Simulation summary

## α-cristobalite SiO2(101) with 4.9 single silanols per nm², recoil ejection of OH from the surface, kick along the outward normal to the group OH as a whole, which has 1 O-Si bond to the surface and whose O lies 0.18 Å below the highest atom, 1.63 nm² cell at 0 K, one trajectory after a recoil of 7.357 eV
r2SCAN molecular dynamics results
spin magnetic moment within the atom-centered spheres of the OH at 6.15 fs into the trajectory: 0.00 Bohr magnetons
spin magnetic moment within the atom-centered spheres of the OH at 13.55 fs into the trajectory: 0.00 Bohr magnetons
spin magnetic moment within the atom-centered spheres of the OH at 22.46 fs into the trajectory: 0.42 Bohr magnetons
spin magnetic moment within the atom-centered spheres of the OH at 35.96 fs into the trajectory: 0.63 Bohr magnetons
spin magnetic moment within the atom-centered spheres of the OH at 50.96 fs into the trajectory: 0.66 Bohr magnetons
spin magnetic moment within the atom-centered spheres of the OH at 70.46 fs into the trajectory: 0.72 Bohr magnetons

## rearranged form of amorphous InGaZnO4 with OH, recoil ejection of OH from the surface, kick along the outward normal to the group OH as a whole, which has 1 O-Ga bond to the surface and whose O lies 1.33 Å below the highest atom, 1.16 nm² cell at 0 K, one trajectory after a recoil of 5.413 eV
r2SCAN molecular dynamics results
remark: a learned potential made the glass
spin magnetic moment within the atom-centered spheres of the OH at 7.06 fs into the trajectory: 0.00 Bohr magnetons
spin magnetic moment within the atom-centered spheres of the OH at 15.08 fs into the trajectory: 0.00 Bohr magnetons
spin magnetic moment within the atom-centered spheres of the OH at 24.05 fs into the trajectory: 0.00 Bohr magnetons
spin magnetic moment within the atom-centered spheres of the OH at 36.05 fs into the trajectory: 0.46 Bohr magnetons
spin magnetic moment within the atom-centered spheres of the OH at 51.05 fs into the trajectory: 0.59 Bohr magnetons
spin magnetic moment within the atom-centered spheres of the OH at 69.05 fs into the trajectory: 0.66 Bohr magnetons

## hydroxylated monoclinic HfO2(-111), with 2.3 terminal OH and 2.3 bridging OH per nm², recoil ejection of OH from the surface, kick along the outward normal to the group OH as a whole, which has 1 O-Hf bond to the surface and whose O lies 0.57 Å below the highest atom, 1.31 nm² cell at 0 K, one trajectory after a recoil of 6.542 eV
r2SCAN molecular dynamics results
spin magnetic moment within the atom-centered spheres of the OH at 67.34 fs into the trajectory: 0.38 Bohr magnetons

## amorphous Si2N2O with 1.7 NH2, 3.4 OH and 3.4 NH per nm², recoil ejection of OH from the surface, kick along the outward normal to the group OH as a whole, which has 1 O-Si bond to the surface and whose O lies 1.02 Å below the highest atom, 1.18 nm² cell at 0 K, one trajectory after a recoil of 7.624 eV
r2SCAN molecular dynamics results
remark: a learned potential made the glass
spin magnetic moment within the atom-centered spheres of the OH at 5.84 fs into the trajectory: 0.00 Bohr magnetons
spin magnetic moment within the atom-centered spheres of the OH at 12.97 fs into the trajectory: 0.00 Bohr magnetons
spin magnetic moment within the atom-centered spheres of the OH at 20.83 fs into the trajectory: 0.00 Bohr magnetons
spin magnetic moment within the atom-centered spheres of the OH at 31.49 fs into the trajectory: 0.52 Bohr magnetons
spin magnetic moment within the atom-centered spheres of the OH at 44.96 fs into the trajectory: 0.62 Bohr magnetons
spin magnetic moment within the atom-centered spheres of the OH at 62.96 fs into the trajectory: 0.65 Bohr magnetons